Computed values

With PBEsol, we obtain for monoclinic CsHSO4 (under uniaxial strain of -2.4% in the [100] direction, other dimensions fixed) a calculated band gap of 5.8 eV.
Calculations on GaAlS3 (space group #9) ((001)-plane biaxial strain: +1.5%, cell clamped out of plane) with GLLB-SC yield a calculated band gap of 4.0 eV.
With vdW-DF-C09, we obtain for Ca2SnGeF8 (space group P4mm) a calculated band gap of 3.8 eV.
With PBE+D3+SOC, we obtain for In2AlAs2Sb (space group #156) ((0001)-plane biaxial strain: -2.4%) a calculated band gap of 0.0 eV.
Calculations on Li6CoMnN4 (space group I222) (-0.75% biaxial strain in the (001) plane) with AM05 (remark: doubtful) yield a calculated band gap of 0.0 eV.
Calculations on K5CuSe3 (space group #189) (at the lattice parameters of K5NaSe3) with revPBE+D3(BJ) yield a calculated band gap of 0.8 eV.
With LDA, we obtain for MgZnPt6O8 (space group Pm-3) a calculated band gap of 0.0 eV.
Calculations on AgH4SbO4 (space group #10) with PBE+D3(BJ) yield a calculated band gap of 0.8 eV.
With SCAN, we obtain for Fe2PtPd (space group #47) a calculated band gap of 0.0 eV.
With LDA, we obtain for Ca3PbF8 (space group #65) ((001)-plane biaxial strain: +3%) a calculated band gap of 4.8 eV.
Calculations on SrBaHf2O6 (space group P4/mmm) (on the lattice of SrPbHf2O6) with HSE06@PBE yield a calculated band gap of 5.5 eV.
With HSE06@PBE, we obtain for KAlMo2O8 (space group #164) ((0001)-plane biaxial strain: -1.2%) a calculated band gap of 5.7 eV.
With vdW-DF-C09, we obtain for FeNiB2 (space group #119) ((100)-plane biaxial strain: +2.4%) a calculated band gap of 0.0 eV.
Calculations on AuGaS2 (space group #187) (at the lattice parameters of AuGaSe2) with PBE+D3 yield a calculated band gap of 0.0 eV.
As measured, unstrained GeO2 (rutile, P42/mnm) has a band gap of 4.68 eV. With GW (G₀W₀@PBE), we obtain for tetragonal GeO2 (uniaxially strained by +1% along [001]) a calculated band gap of 3.2 eV.
Calculations on InGaAl2P4 (space group #6) (Pm chemical order, 46% hetero-pairs) with PBEsol yield a calculated band gap of 1.3 eV.
With HSE06@PBE, we obtain for SrMgHfZrO6 (space group #25) a calculated band gap of 4.4 eV.
Calculations on SrC2N2S2 (space group #15) ((001)-plane biaxial strain: -3%) with HSE06@PBE yield a calculated band gap of 5.0 eV.
With GW (G₀W₀@PBE), we obtain for CdHgZn2S4 (space group #156) ((10-10)-plane biaxial strain: +2%) a calculated band gap of 1.3 eV.
Calculations on ZrSi3O8 (space group P3m1) with LDA yield a calculated band gap of 4.6 eV.
Calculations on HfZrTi2O8 (space group C222) (-2% uniaxial strain along [010]) with LAK yield a calculated band gap of 2.8 eV.
With PBEsol, we obtain for Cs4GaTaCl12 (space group #166) a calculated band gap of 1.2 eV.
Measurements on Ta2O5 (phase not stated) find a band gap of 4.0 eV. With PBE0, we obtain for Ta2O5 (space group #55) a calculated band gap of 4.8 eV.
As measured, Al0.2Ga0.8Sb (alloy, F-43m) has a band gap of 0.94 eV (300 K, cast ingot, p-type 8.6e17 to 2.8e18 cm-3, optical). Calculations on Ga4AlSb5 (space group #119) with AM05 yield a calculated band gap of 0.0 eV.
Calculations on AgPO3 (space group #227) with HSE06 yield a calculated band gap of 2.5 eV.
Calculations on In2GaAl2P5 (space group #160) (uniaxially strained by +1.2% along [1-100]) with HSE06 yield a calculated band gap of 1.9 eV.
With GW (G₀W₀@PBEsol), we obtain for Mg3HgO4 (space group #65) ((100)-plane biaxial strain: -2.25%) a calculated band gap of 2.1 eV.
With HSE06@PBE, we obtain for Li3PS4 (space group #121) (uniaxially strained by +1% along [110]) a calculated band gap of 4.0 eV.
Calculations on La3Ti2RuO9 (space group #123) (16 GPa) with r2SCAN yield a calculated band gap of 0.0 eV.
Calculations on YLuO3 (space group #161) with r2SCAN yield a calculated band gap of 4.9 eV.
Calculations on MnCoB2 (space group #31) (uniaxially strained by +1.2% along [001]) with PBE yield a calculated band gap of 0.0 eV.
Measurements on unstrained CaTiO3 (perovskite, Pnma) find a band gap of 3.56 eV. With HSEsol, we obtain for cubic CaTiO3 ((001)-plane biaxial strain: -1%) a calculated band gap of 3.3 eV.